Crystal, System, Method, Remark, Hill bulk modulus [GPa], Hill shear modulus [GPa]
polar orthorhombic (Pca21) Hf0.5Zr0.5O2 with Ge on 9.38% of the cation sites, "fully relaxed Zr15Hf14Ge3O64 supercell, one special quasi-random structure", HSE06 hybrid DFT, "not checked against measurements; the polar phase is strongly distorted; uncertain, as one strain is very soft", 150, 67
polar orthorhombic (Pca21) HfO2 with Bi on 12.5% of the cation sites and compensating vacancies on 3.12% of the O sites, "fully relaxed Hf28Bi4O62 supercell, one special quasi-random structure", DFT-LDA, not checked against measurements, 175, 82
polar orthorhombic (Pca21) HfO2 with Y on 12.5% of the cation sites and compensating vacancies on 3.12% of the O sites, "stress-free, one quasi-random Hf28Y4O62 cell", r2SCAN meta-GGA, not checked against measurements, 207, 94
"polar orthorhombic (Pca21) ZrO2 with Ge on 12.5% of the cation sites, with the dopants clustered on neighbouring sites", "stress-free, Zr28Ge4O64 cell", DFT (PBEsol), "not checked against measurements; uncertain, as one strain is very soft", 192, 84
"Hf0.5Zr0.5O2 with the monoclinic P21/c structure, Tb acceptors on 12.5% of the cation sublattice, O-site vacancies (3.12%) providing charge compensation", "fully relaxed Hf14Zr14Tb4O62 supercell, one special quasi-random structure", r2SCAN+rVV10, not checked against measurements, 184, 88
polar orthorhombic (Pca21) Hf0.5Zr0.5O2 with Mn on 9.38% of the cation sites and compensating vacancies on 4.69% of the O sites, "stress-free, one quasi-random Zr15Hf14Mn3O61 cell", DFT-LDA, "not checked against measurements; the gap is narrow, which makes responses unsure", 204, 83
polar orthorhombic (Pca21) HfO2 with Dy on 12.5% of the cation sites and compensating vacancies on 3.12% of the O sites, "fully relaxed Hf28Dy4O62 supercell, one special quasi-random structure", DFT-LDA, not checked against measurements, 223, 94
"polar orthorhombic (Pca21) HfO2 with La on 3.12% of the cation sites, Al on 3.12% of the cation sites and compensating vacancies on 1.56% of the O sites", "stress-free, one quasi-random Hf30LaAlO63 cell", r2SCAN+rVV10, not checked against measurements, 202, 111
polar orthorhombic (Pca21) ZrO2 with Sm on 6.25% of the cation sites and compensating vacancies on 1.56% of the O sites, "fully relaxed Zr30Sm2O63 supercell, one special quasi-random structure", HSE06 hybrid DFT, not checked against measurements, 198, 97
"polar orthorhombic (Pca21) HfO2 with Al on 6.25% of the cation sites, compensating vacancies on 1.56% of the O sites and uncompensated vacancies on 1.56% of the O sites", "stress-free, one quasi-random Hf30Al2O62 cell", r2SCAN+rVV10, not checked against measurements, 206, 99
tetragonal (P42/nmc) ZrO2 co-doped with 3.12 at.% Ca and 3.12 at.% Mo (cation basis), "fully relaxed Zr30CaMoO64 supercell, one special quasi-random structure", r2SCAN+rVV10, not checked against measurements, 185, 66
"Pca2_1 Hf0.5Zr0.5O2:(Al,Ga) with 6.25% Al and 6.25% Ga on the cation sublattice and 3.12% charge-compensating V_O on the O sublattice", "fully relaxed Hf14Zr14Al2Ga2O62 supercell, one special quasi-random structure", r2SCAN meta-GGA, not checked against measurements; the polar phase is strongly distorted, 181, 79